Computed values

[r2SCAN+rVV10] Fd-3m YPt2(111) on Fm-3m ZrO2(111): smallest cross-interface atomic separation = 2.17 angstrom, interface dipole potential = -0.204 eV
[r2SCAN+rVV10] cubic Co2MnSi(111) on top of hexagonal Ru(0001): ideal work of separation = 4.65 J m-2, smallest cross-interface atomic separation = 2.21 angstrom, contact potential difference Φ(Co2MnSi) − Φ(Ru) = 0.223 eV
[r2SCAN+rVV10] cubic Ir(100) on top of tetragonal V8N(110): ideal work of separation = 6.27 J m-2, smallest cross-interface atomic separation = 2.29 angstrom, contact potential difference Φ(Ir) − Φ(V8N) = 1.86 eV
[r2SCAN+rVV10 with HSE06 band edges] film of W(110) on tetragonal zirconia-structured HfO2(101): electron barrier height = 2.11 eV
[r2SCAN+rVV10 with HSE06 band edges] BiOCl on PdS2: conduction-band edge of BiOCl above that of PdS2 = -0.707 eV
[r2SCAN+rVV10 with HSE06 band edges] trigonal SrMg2Sb2(10-11)/anti-Ruddlesden-Popper Ca4P2O(001) heterointerface: valence-band edge of SrMg2Sb2 above that of Ca4P2O = 0.848 eV, conduction-band edge of SrMg2Sb2 above that of Ca4P2O = 0.107 eV
[r2SCAN+rVV10] fcc Cu(111) on top of monoclinic LaNbO4(010) (remark: this method failed a lab check: work of separation): ideal work of separation = 0.848 J m-2
[r2SCAN+rVV10] rock-salt ErAs(100) on top of hexagonal InGaO3(11-20): smallest cross-interface atomic separation = 2.21 angstrom, interface dipole potential = 0.155 eV
[r2SCAN+rVV10 with HSE06 band edges] cubic TiW(111) [bcc (111)]/rhombohedral RbHoS2(0001), coincidence cell 2 (remark: this method failed a lab check: a barrier's change between two metals on one substrate; 4f levels left out): electron barrier height = 2.82 eV, hole barrier height = 0.339 eV
[r2SCAN+rVV10 with HSE06 band edges] Pmmn Ag3Sn(100) on R-3m CaCN2(01-12) (remark: this method failed a lab check: a barrier's change between two metals on one substrate): electron barrier height = 2.79 eV, hole barrier height = 2.06 eV
[r2SCAN+rVV10] R-3m Ca2PI(0001) on P63/mmc WSe2(0001): ideal work of separation = 0.159 J m-2, smallest cross-interface atomic separation = 3.83 angstrom, interface dipole potential = -0.114 eV
[r2SCAN+rVV10] film of Au(001) on Li3PO4(010) (remark: this method failed a lab check: a work of adhesion's change between two substrates): ideal work of separation = 0.580 J m-2, W_ad (capped at 2γ_metal) = 0.583 J m-2, angle of contact = 126 deg
[r2SCAN+rVV10] Td-TaIrTe4(001) on top of fcc Cu(100): ideal work of separation = 1.09 J m-2, smallest cross-interface atomic separation = 2.48 angstrom, contact potential difference Φ(TaIrTe4) − Φ(Cu) = -0.0465 eV
[r2SCAN+rVV10] ferroelectric orthorhombic ZrO2(100) on top of SiO2(110) (I-42d): smallest cross-interface atomic separation = 1.63 angstrom, interface dipole potential = -1.11 eV
[r2SCAN+rVV10 with HSE06 band edges] half-Heusler YNiSb(110)/tetragonal HfO2(100) heterointerface: valence-band edge of YNiSb above that of HfO2 = 3.72 eV, conduction-band edge of YNiSb above that of HfO2 = -2.18 eV
[r2SCAN meta-GGA] Rh/InGaAs2(110) Schottky junction: interfacial energy = -0.137 J m-2